- amorphous In-Ga-Zn oxide (In:Ga:Zn = 10:1:1), Zn atom (bonded to 4 O; to 5 O without the defect; 2.27 Å from the defect) at an O vacancy (charge +2; the missing O was bonded to 3 In and 1 Zn; nearest metals Zn at 2.3 Å, In at 2.3 Å, In at 2.4 Å, In at 2.7 Å and Zn at 3.1 Å): r2SCAN (remark: such values missed their lab check; a learned potential made the glass) ⁶⁷Zn quadrupole coupling constant (C_Q) 22.9 MHz, quadrupolar asymmetry parameter η_Q 0.59
- low-density a-InGaZnO₄ (ρ = 5.24 g/cm³), Zn atom (bonded to 4 O; 2.98 Å from the defect) at interstitial H (charge -1; as a hydroxyl; nearest metals Ga at 2.5 Å, Zn at 2.5 Å, In at 2.7 Å, Zn at 3.0 Å and In at 3.1 Å): r2SCAN (remark: such values missed their lab check; a learned potential made the glass; it may ionize in a larger cell; metals trap two of the electrons, and in HSE06 such forms are almost never as stable as charge +1; includes a lasting rearrangement of the glass) ⁶⁷Zn quadrupole coupling constant (C_Q) -20.6 MHz, quadrupolar asymmetry parameter η_Q 0.74
- amorphous multicomponent oxide with In, Ga and Zn cations in a mole ratio of 2:1:2, Zn atom (bonded to 4 O at 1.94 to 2.08 Å) (the higher in coupling of 2 such), melt-quench model no. 1, without defects: LAK on r2SCAN geometries (remark: such values missed their lab check; a learned potential made the glass) ⁶⁷Zn quadrupole coupling constant (C_Q) 28.9 MHz
- amorphous multicomponent oxide with In, Ga and Zn cations in a mole ratio of 1:3:2, Zn atom (bonded to 4 O at 1.90 to 2.07 Å), melt-quench model no. 2, without defects: r2SCAN (remark: such values missed their lab check; a learned potential made the glass) ⁶⁷Zn quadrupole coupling constant (C_Q) -21.8 MHz, quadrupolar asymmetry parameter η_Q 0.20
- a-GaZnO (Ga:Zn = 1:2), Zn atom (bonded to 4 O at 2.02 to 2.12 Å), melt-quench model no. 1, without defects: r2SCAN (remark: such values missed their lab check; a learned potential made the glass) ⁶⁷Zn quadrupole coupling constant (C_Q) -14.4 MHz, quadrupolar asymmetry parameter η_Q 0.72
- amorphous In-Ga-Zn oxide (In:Ga:Zn = 1:1:4), Zn atom (bonded to 4 O; 2.53 Å from the defect) at an O vacancy holding one H (charge +1; as H on metal; the missing O was bonded to 1 In and 3 Zn; nearest metals Zn at 1.7 Å, Zn at 1.9 Å, In at 2.2 Å, Zn at 2.5 Å and Ga at 3.6 Å): r2SCAN (remark: such values missed their lab check; a learned potential made the glass) ⁶⁷Zn quadrupole coupling constant (C_Q) 26.3 MHz, quadrupolar asymmetry parameter η_Q 0.30
- amorphous multicomponent oxide with In, Ga and Zn cations in a mole ratio of 3:1:1, Zn atom (bonded to 4 O; 2.45 Å from the defect) at interstitial H (charge +1; as a hydroxyl; nearest metals Zn at 2.4 Å, Zn at 2.4 Å, In at 2.6 Å, Zn at 2.8 Å and Zn at 2.9 Å): r2SCAN (remark: such values missed their lab check; a learned potential made the glass) ⁶⁷Zn quadrupole coupling constant (C_Q) 24.8 MHz, quadrupolar asymmetry parameter η_Q 0.35
- amorphous multicomponent oxide with In, Ga and Zn cations in a mole ratio of 2:1:1, Zn atom (bonded to 4 O; 3.49 Å from the defect) at an O vacancy (charge 0; the missing O was bonded to 2 Ga and 1 Zn; nearest metals Zn at 1.5 Å, Ga at 1.6 Å, Ga at 2.3 Å, Ga at 2.5 Å and Ga at 3.4 Å): r2SCAN (remark: such values missed their lab check; a learned potential made the glass; the sign means little, as η is near 1) ⁶⁷Zn quadrupole coupling constant (C_Q) 5.8 MHz, quadrupolar asymmetry parameter η_Q 0.91
- a-InZnO (In:Zn = 1:3), Zn atom (bonded to 5 O; 3.44 Å from the defect) at an O vacancy holding one H (charge +1; as H on metal; the missing O was bonded to 1 In and 3 Zn; nearest metals In at 1.9 Å, Zn at 2.0 Å, Zn at 2.0 Å, Zn at 2.3 Å and Zn at 3.4 Å): HSE06 on r2SCAN geometries (remark: such values missed their lab check; a learned potential made the glass; includes a lasting rearrangement of the glass) ⁶⁷Zn quadrupole coupling constant (C_Q) -14.8 MHz
- a-InZnO (In:Zn = 1:2), Zn atom (bonded to 5 O; 3.38 Å from the defect) at an O vacancy (charge +2; the missing O was bonded to 3 In and 2 Zn; nearest metals Zn at 2.2 Å, In at 2.4 Å, In at 2.4 Å, Zn at 2.4 Å and In at 2.6 Å): HSE06 on r2SCAN geometries (remark: such values missed their lab check; a learned potential made the glass) ⁶⁷Zn quadrupole coupling constant (C_Q) 16.7 MHz
- amorphous In-Ga-Zn oxide (In:Ga:Zn = 1:2:1), Zn atom (bonded to 4 O; to 5 O without the defect; 2.34 Å from the defect) at an O vacancy holding two H (charge +2; as one H on metal and a hydroxyl; the missing O was bonded to 1 In, 2 Ga and 1 Zn; nearest metals Ga at 1.7 Å, Ga at 2.2 Å, In at 2.4 Å, Zn at 2.5 Å and Zn at 3.6 Å): HSE06 on r2SCAN geometries (remark: such values missed their lab check; a learned potential made the glass) ⁶⁷Zn quadrupole coupling constant (C_Q) 25.5 MHz
- amorphous multicomponent oxide with In, Ga and Zn cations in a mole ratio of 1:1:2, Zn atom (bonded to 4 O; 3.64 Å from the defect) at an O vacancy holding two H (charge 0; as two H on metals; the missing O was bonded to 1 In, 1 Ga and 2 Zn; nearest metals In at 1.9 Å, Zn at 2.4 Å, Zn at 2.4 Å, Ga at 2.7 Å and Zn at 3.4 Å): HSE06 on r2SCAN geometries (remark: such values missed their lab check; a learned potential made the glass; includes a lasting rearrangement of the glass) ⁶⁷Zn quadrupole coupling constant (C_Q) 27.7 MHz
- amorphous multicomponent oxide with In, Ga and Zn cations in a mole ratio of 3:1:2, Zn atom (bonded to 3 O and 1 H; to 4 O without the defect; 1.79 Å from the defect) at an O vacancy holding one H (charge -1; as H on metal; the missing O was bonded to 1 In, 1 Ga and 2 Zn; nearest metals Zn at 1.9 Å, Ga at 1.9 Å, Zn at 2.4 Å, In at 3.2 Å and Ga at 3.4 Å): HSE06 on r2SCAN geometries (remark: such values missed their lab check; a learned potential made the glass; it may ionize in a larger cell; metals trap two of the electrons, and in HSE06 such forms are almost never as stable as charge +1) ⁶⁷Zn quadrupole coupling constant (C_Q) -18.3 MHz
- a-InZnO (In:Zn = 1:5), Zn atom (bonded to 5 O; to 4 O without the defect; 3.55 Å from the defect) at an O vacancy (charge 0; the missing O was bonded to 4 Zn; nearest metals Zn at 1.7 Å, Zn at 1.9 Å, Zn at 2.1 Å, Zn at 2.8 Å and Zn at 2.9 Å): LAK on r2SCAN geometries (remark: such values missed their lab check; a learned potential made the glass; it may ionize in a larger cell) ⁶⁷Zn quadrupole coupling constant (C_Q) 17.5 MHz
- amorphous multicomponent oxide with In, Ga and Zn cations in a mole ratio of 1:3:6, Zn atom (bonded to 3 O; to 4 O without the defect; 1.72 Å from the defect) at an O vacancy (charge 0; the missing O was bonded to 1 In, 1 Ga and 2 Zn; nearest metals Ga at 1.7 Å, Zn at 1.7 Å, Zn at 1.9 Å, In at 2.8 Å and Ga at 3.5 Å): LAK on r2SCAN geometries (remark: such values missed their lab check; a learned potential made the glass) ⁶⁷Zn quadrupole coupling constant (C_Q) 25.7 MHz
- amorphous multicomponent oxide with In, Ga and Zn cations in a mole ratio of 5:1:3, Zn atom (bonded to 4 O at 1.91 to 1.99 Å), melt-quench model no. 1, without defects: LAK on r2SCAN geometries (remark: such values missed their lab check; a learned potential made the glass) ⁶⁷Zn quadrupole coupling constant (C_Q) -14.5 MHz